DFT results

[MACE-MPA-0+D3(BJ) (machine-learned potential)] rhombohedral In2MgSiO6 (R3, no. 146): bulk elastic modulus = 158 GPa
[AM05] rhombohedral Mo3V3Ge2 (R32, no. 155): V/N = 14 A^3/atom
[DFT-r2SCAN] NaAlSiSe4 (I-4), on the lattice of AgAlSiSe4: softest optical mode frequency at q = 0 (negative if unstable) = 60.31 cm⁻¹
[DFT-HSE06] trigonal PtSnHfS6 (P3m1, no. 156): calculated energy gap = 1.5 eV
[PET-MAD-S 1.6 (machine-learned potential)] trigonal Al8La3Ba (P3m1, no. 156) (remark: without LO-TO splitting): highest Γ-point phonon frequency = 244 cm⁻¹
[SevenNet-0+D3(BJ) (machine-learned potential)] tetragonal CsRbS (P4/nmm, no. 129): bulk elastic modulus = 16 GPa
[DFT-r2SCAN] AgCd2GaS4 (I-42m): low-frequency dielectric constant = 9
[DFT-r2SCAN] Ba4Y3LuO10 (Cm), -2% biaxial strain in the (010) plane: calculated smallest direct gap = 3.009 eV
[TM] orthorhombic In5Ti3 (Pmmm, no. 47): E_form = -0.2 eV per atom
[DFT-PBEsol] monoclinic Cd4Mg2S3Se3 (Cm, no. 8), lattice parameters set to Mg2Pb4S3Se3 values: calculated energy gap = 0.5 eV
[PBEsol+DMFT] NiP (Cmcm), on the lattice of MoP: maximum dynamically screened moment of a d shell in the paramagnetic state = 0.039 μB, largest instantaneous d-shell magnetic moment = 1.023 μB, effective mass enhancement = 1.215
[r²SCAN+D3(BJ)] SnSTe (P63mc): V/N = 27 A^3/atom